Simulation summary

r2SCAN meta-GGA run on Ag1 Ba2 In7 in P4̄m2, No. 115 finished: D(E) averaged from about 0.4 eV below to about 0.4 eV above EF = 0.360 states/eV per atom
DFT (PBEsol) run on rhombohedral perovskite lanthanum aluminate, B-for-Al substitution, on 1 of 8 sublattice sites finished: substitutional energy = 3.89 eV
HSE12 run on Co1 Pd1 Pt2(112̄0) slab in R3̄m, No. 166, thickness t = 4.1 Å finished: work function Φ = 4.62 eV
DFT (PBEsol) run on Mg1 Pd4 Sc1 Sn2 in R3̄m, No. 166 finished: C33 = 224.1 GPa, C44 = 35.02 GPa, ν_VRH = 0.366, aggregate compressional wave velocity VP = 4.548 km s⁻¹, aggregate shear-wave velocity VS = 2.088 km s⁻¹, θD from the mean sound velocity = 273.4 K
DFT (PBEsol) run on Heusler DyAg₂In finished: D(E) averaged from about 0.2 eV below to about 0.2 eV above EF = 2.396 states/eV per atom, Fermi-surface average of vF = 1.231 10⁵ m/s, spin polarization around the Fermi energy = -82.95 %, largest atomic spin magnetic moment = 4.706 Bohr magnetons
r2SCAN meta-GGA run on Al2 As5 In3 in C2/m, No. 12, neutral In on the Al site, 30-atom host supercell finished: average displacement of first-nearest-neighbor atoms away from the defect site = 0.142 Å, maximum host-atom displacement = 0.164 Å
TM run on Cd2 Hg3 Te5 in Cm, No. 8, neutral vacant Cd site, 30-atom cell, μi = μi(pure element) (remark: doubtful: it includes the strain energy of another functional's geometry) finished: E_f = 1.94 eV
PBEsol+DMFT run on Co3Zn in P-6m2, Ni substituting for Co (next to 12 Co), 16.7% Ni finished: maximum long-time d-shell magnetic moment in the paramagnetic phase = 0.874 Bohr magnetons, largest unscreened (instantaneous) d-shell local moment = 1.612 Bohr magnetons
HSE12 run on As1 Sb2 Sn3 in I4/mmm, No. 139 finished: D(E) averaged from about 0.2 eV below to about 0.2 eV above EF = 0.345 states/eV per atom
DFT (PBEsol) run on C1 Si13 in Imm2, No. 44, neutral vacant Si site (site 3 of 7), 28-atom host supercell (remark: doubtful) finished: net spin magnetization integrated over the cell = 0.138 Bohr magnetons, largest atomic spin magnetic moment = 0.042 Bohr magnetons
r2SCAN meta-GGA run on spinel Mg₂VO₄, P-for-O substitution, on 1 of 16 sublattice sites finished: D(E) averaged from about 0.4 eV below to about 0.4 eV above EF = 0.206 states/eV per atom, spin polarization around the Fermi energy = 99.69 %, net spin magnetization integrated over the cell = 3 Bohr magnetons, largest atomic spin magnetic moment = 1.145 Bohr magnetons
r²SCAN+D3(BJ) run on Pd3AuP8 in R-3, neutral Pd vacancy, 24-atom cell, from the pure elements finished: E_f = 4.39 eV
DFT (PBEsol) run on Al2 Ga1 Ge1 La2(112̄0) slab in P6̄m2, No. 187, thickness t = 4.3 Å finished: surface energy per unit area = 1.29 J m-2
DFT (PBEsol) run on Cu1 Ga1 V2(010) slab in P2₁/m, No. 11, thickness t = 4.7 Å finished: calculated band gap Eg = 0.00 eV
HSE06 hybrid DFT run on H1 Hf1 N1 in F4̄3m, No. 216 finished: cell length a = 4.931 Å, ρ_calc = 10.72 g/cm^3, average nearest-neighbor distance = 2.135 Å, minimum nearest-neighbour distance = 2.135 Å
HSE06 hybrid DFT run on Co1 Fe1 Ni1, (001) slab, ~11 Å thick, indexed on the ordered crystal's axes, outermost Fe replaced by Cu finished: magnetic moment per atom = 1.56 Bohr magnetons per atom
DFT (PBEsol) run on In2 Pt1(101) slab in I4/mcm, No. 140, thickness t = 4.2 Å finished: surface energy per unit area = 0.90 J m-2
HSE06 hybrid DFT run on F6 Mo1 V1 in R3̄, No. 148, neutral vacant vanadium site, 32-atom host supercell finished: calculated largest gap near EF = 1.924 eV, calculated electronic gap between occupied and empty levels = 1.924 eV, net spin magnetization integrated over the cell = 15 Bohr magnetons, largest atomic spin magnetic moment = 1.988 Bohr magnetons
r²SCAN+rVV10 run on Ti2Mo3 in C2/m, (100) surface, 19.0 Å film (remark: doubtful: it includes the strain energy of another functional's geometry) finished: surface energy per unit area = 2.68 J m-2
DFT (PBEsol) run on NiAs-type TiSe in P63/mmc, In substituting for Ti, 1 in 18 finished: substitutional energy = 3.57 eV
WC run on Ba3 In4 Sr2(101̄1) slab in P3̄m1, No. 164, thickness t = 18.4 Å finished: work function Φ = 1.22 eV
r2SCAN meta-GGA run on As2 Ba1 Ni1 Ti1 in I4̄m2, No. 119 finished: cell length a = 4.020 Å, length of lattice vector c = 13.47 Å, ρ_calc = 6.007 g/cm^3, average nearest-neighbor distance = 2.661 Å, minimum nearest-neighbour distance = 2.466 Å
r2SCAN meta-GGA run on Mg4IrPtAl2 in P-6m2 finished: calculated band gap Eg = 0.00 eV
MACE-MPA-0 (machine-learned potential) run on Ba3 Fe2 O9 Sn1 in P3̄m1, No. 164 finished: G_Hill = 63.61 GPa, polycrystalline Young's modulus (Hill) = 161.8 GPa, C11 = 208.3 GPa, C12 = 76.84 GPa, C13 = 68.74 GPa, C33 = 217.3 GPa